Simulation summary

DFT-HSE06 predicts that bixbyite In2O3 [Ia-3] has a calculated least direct gap of 2.63 eV, a density of 7.07 g/cm³ and an energy above competing phases of -533 meV/atom. In experiments on In2O3 (Ia-3), the band gap is 2.9 eV (bixbyite) and the density is 7.18 g/cm³ (bcc). DFT-HSE06 predicts that smithsonite (ZnCO₃) has a calculated least direct gap of 6.84 eV.